DFT results

Na2SeO4 (Fddd), neutral Se interstitial, 28-atom cell, from the pure elements
functional: r2SCAN
remark: doubtful: it includes the strain energy of another functional's geometry
formation energy: 2.49 eV

TiMoAl10 (P312), V_Al⁰ defect (site 3 of 5), 36-atom cell, chemical potentials of the pure elements
functional: SCAN
remark: doubtful: it includes the strain energy of another functional's geometry
formation energy: 2.30 eV

SnSi6Ge7 (Cm), V_Ge⁰ defect (site 7 of 7), 42-atom cell, chemical potentials of the pure elements
functional: PBEsol
remark: doubtful: it includes the strain energy of another functional's geometry
formation energy: 2.80 eV

HfTiO4 (hafnium titanate) (Pmc2_1), O_i⁰ defect, 24-atom cell, chemical potentials of the pure elements
functional: PBEsol
formation energy: 0.57 eV

ZnIn6GeN8 (P3m1), V_N⁰ defect (site 2 of 4), 32-atom cell, chemical potentials of the pure elements
functional: SevenNet-0 (machine-learned potential)
formation energy: 1.49 eV

SnSi5 (P21/m), neutral Sn vacancy, 24-atom cell, Sn-rich
functional: PBEsol
formation energy: 3.07 eV

Li2Si (R-3m), V_Si⁰ defect, in the silicon-rich limit, using a cell of 24 atoms
functional: PBEsol
formation energy: 1.14 eV

NbMoS4 (P-6m2), V_S⁰ defect (next to 3 Mo), 24-atom cell, chemical potentials of the pure elements
functional: PBE+D3(BJ)
formation energy: 3.57 eV

NbWMo2S8 (Pmm2), W_Mo⁰ defect (site 2 of 2), 24-atom cell, chemical potentials of the pure elements
functional: rev-vdW-DF2
formation energy: 0.21 eV

MnNiF4 (Cmmm), V_F⁰ defect (next to 1 Mn and 2 Ni), 24-atom cell, chemical potentials of the pure elements
functional: PBEsol
formation energy: 4.33 eV

GaAlO3 (R32), V_Ga⁰ defect, 40-atom cell, chemical potentials of the pure elements
functional: LDA
remark: doubtful: it includes the strain energy of another functional's geometry
formation energy: 9.60 eV

Cd4S3Se (P3m1), Se_S⁰ defect (site 1 of 3), 32-atom cell, chemical potentials of the pure elements
functional: r2SCAN
formation energy: 0.15 eV

IrPt2PdSi4 (Pm), V_Si⁰ defect (site 3 of 4), 32-atom supercell, +2% in-plane biaxial strain, (001)-oriented in the ordered crystal's frame, pure-element reservoirs
functional: LDA
remark: doubtful: it includes the strain energy of another functional's geometry
formation energy: 3.01 eV

rock-salt YN (Fm-3m), neutral Y vacancy, 32-atom cell, Y-rich
functional: MACE-MPA-0 (machine-learned potential)
formation energy: 7.38 eV

Ni20B6Sn3 (Fm-3m), V_Ni⁰ defect (14-fold site), 29-atom cell, chemical potentials of the pure elements
functional: PBEsol
formation energy: 1.23 eV

4H-silicon carbide (P6_3mc), Si_i⁰ defect, in the carbon-rich limit, using a cell of 32 atoms
functional: optB86b-vdW
remark: doubtful: it includes the strain energy of another functional's geometry
formation energy: 10.12 eV

BaSnO3 (barium tin oxide) (Cmmm), V_Ba⁰ defect, biaxially strained by -1.2% in the (110) plane, supercell of 30 atoms, pure-element chemical potentials
functional: r2SCAN
remark: doubtful: it includes the strain energy of another functional's geometry
formation energy: 9.95 eV

BaSrHf2O6 (Cmmm), O_i⁰ defect, 30-atom cell, chemical potentials of the pure elements
functional: BLYP
remark: doubtful: it includes the strain energy of another functional's geometry
formation energy: 2.69 eV

GeSi11 (P-4m2), neutral Ge vacancy, 48-atom cell, Si-rich
functional: r2SCAN
remark: doubtful: it includes the strain energy of another functional's geometry
formation energy: 4.17 eV

RbAu4In6 (P-6m2), neutral Au-on-In antisite (4-fold site), 33-atom cell, from the pure elements
functional: PET-OMAD-S (machine-learned potential)
formation energy: 0.47 eV

SnGeSi (P3m1), Si_Sn⁰ defect (next to 1 Ge and 3 Si), 24-atom cell, chemical potentials of the pure elements
functional: TPSS
remark: doubtful: it includes the strain energy of another functional's geometry
formation energy: -0.20 eV

paratellurite (tellurium dioxide), V_O⁰ defect, in the oxygen-rich limit, using a cell of 24 atoms
functional: PBE
remark: doubtful: it includes the strain energy of another functional's geometry
formation energy: 2.47 eV

Pt2Al3 (P-3m1), V_Pt⁰ defect, in the aluminum-rich limit, using a cell of 45 atoms
functional: LDA
remark: doubtful: it includes the strain energy of another functional's geometry
formation energy: 0.78 eV

Ge7Si (P3m1), V_Ge⁰ defect (site 4 of 7), in the silicon-rich limit, using a cell of 32 atoms
functional: PBE
formation energy: 2.21 eV